Calculated properties

beta-Si$_{3}$N$_{4}$, O-for-N substitution, charge -2, spin 1/2, on the N site with 3 Si at a mean 1.74 Å, about C1 symmetry, nucleus: Si with 1 O at 1.65 Å and 3 N at 1.75 to 1.82 Å, with the most spin | HSE06 hybrid DFT (remark: this charge is never the stable one; the isotropic part lacks core polarization) | ²⁹Si HFC A$_{xx}$ (principal value of smallest magnitude) -241 MHz | intermediate-magnitude principal value of the ²⁹Si hyperfine tensor -243 MHz | ²⁹Si A-tensor eigenvalue of greatest magnitude -319 MHz
alpha-quartz SiO$_{2}$ (P3$_{2}$21), C interstitial defect, charge -1, spin 1/2, about C1 symmetry, nucleus: Si with 5 O at 1.64 to 1.84 Å, 3.01 Å from the atom with the most spin | HSE06 hybrid DFT (remark: the isotropic part lacks core polarization) | ²⁹Si HFC A$_{xx}$ (principal value of smallest magnitude) -30.9 MHz | intermediate-magnitude principal value of the ²⁹Si hyperfine tensor -31.1 MHz | ²⁹Si A-tensor eigenvalue of greatest magnitude -40.7 MHz
c-Si, complex of an Al substitutional and a Pt substitutional, charge 0, spin 1/2, about C1 symmetry, nucleus: Si with 3 Si at 2.34 to 2.36 Å and 1 Al at 2.43 Å, 6.07 Å from the atom with the most spin | HSE06 hybrid DFT (remark: the isotropic part lacks core polarization) | ²⁹Si HFC A$_{xx}$ (principal value of smallest magnitude) -22.2 MHz | intermediate-magnitude principal value of the ²⁹Si hyperfine tensor -22.5 MHz | ²⁹Si A-tensor eigenvalue of greatest magnitude -40.6 MHz
4H-SiC, complex of an As-for-Si substitution and an O-for-C substitution, 4H polytype, charge +2, spin 1/2, on the hexagonal site of C and the quasi-cubic site of Si, about Cs symmetry, nucleus: Si with 4 C at 1.87 to 1.89 Å, 2.98 Å from the atom with the most spin | HSE06 hybrid DFT (remark: the isotropic part lacks core polarization) | ²⁹Si HFC A$_{xx}$ (principal value of smallest magnitude) -17.8 MHz | intermediate-magnitude principal value of the ²⁹Si hyperfine tensor -18.7 MHz | ²⁹Si A-tensor eigenvalue of greatest magnitude -27.9 MHz
Si2N2O (Cmc21), Al on Si's site next to interstitial H, charge -1, spin 1/2, about C1 symmetry, nucleus: Si with 1 O at 1.64 Å and 3 N at 1.68 to 1.74 Å, 3.1 Å from the atom with the most spin | HSE06 hybrid DFT (remark: this charge is never the stable one; the isotropic part lacks core polarization) | ²⁹Si HFC A$_{xx}$ (principal value of smallest magnitude) 0.19 MHz | intermediate-magnitude principal value of the ²⁹Si hyperfine tensor 1.66 MHz | ²⁹Si A-tensor eigenvalue of greatest magnitude 1.98 MHz